At the r2SCAN+rVV10 level, tetragonal NaSbBr2Cl4 (P4_2/m) shows an E above hull of 0.0 meV per atom, an atomization energy per atom of 2.63 eV atom⁻¹, a density ρ of 3.37 g/cm3 and a formation energy E_f calculated with spin–orbit coupling (SOC) of -1.105 eV atom⁻¹.
At the r2SCAN+rVV10 level, trigonal InPbAgCl6 (P-31c) shows an enthalpy of formation of -1.26 eV atom⁻¹.
At the r2SCAN+rVV10 level, hexagonal ordered WTe1.5Se0.5 (P-6m2) shows a shear elastic modulus of 34.1 GPa, a tensile modulus of 81.0 GPa, a Poisson's ratio ν of 0.19, a density ρ of 9.44 g/cm3, a bulk modulus of 35.5 GPa and a universal anisotropy of 2.6.
At the r²SCAN level, tetragonal InNi2La5 (I4/mcm) shows a density of electronic states at εF of 0.86 per eV per atom.
At the r2SCAN+rVV10 level, orthorhombic Nb4SiTe4 (Pbam) (remark: metallic, and in good metals electrons carry most of the heat) shows a bulk modulus divided by modulus of rigidity of 1.54, a speed of sound (longitudinal) of 2.97 km s⁻¹, a vt of 1.75 km s⁻¹, an average elastic wave velocity vm of 1.94 km s⁻¹, a Debye temperature TD of 194 K and a minimum lattice thermal conductivity of 0.41 W/(m K).
According to r2SCAN+rVV10, tetragonal Al5AgTe8 (P-42m) has an average Ag Bader charge of 0.12 e, an average Al Bader charge of 1.97 e and an average Te Bader charge of -1.24 e.
At the r2SCAN+rVV10 level, CrO3 (Pnma) shows an electron occupation of the 3d subshell per chromium atom of 3.9, a chromium 3d band centre (filled states only, valence band top at zero) of -3.80 eV, an electron occupation of the 2p subshell per oxygen atom of 4.5 and an oxygen 2p band centre (filled states only, valence band top at zero) of -2.37 eV.
According to r²SCAN, cubic Ga6Ir7Sc4 (Im-3m) (remark: metallic, and in good metals electrons carry most of the heat) has a bulk modulus divided by modulus of rigidity of 2.32, a speed of sound (longitudinal) of 4.87 km s⁻¹, a vt of 2.55 km s⁻¹, an average elastic wave velocity vm of 2.85 km s⁻¹, a Debye temperature TD of 337 K and a minimum lattice thermal conductivity of 0.88 W/(m K).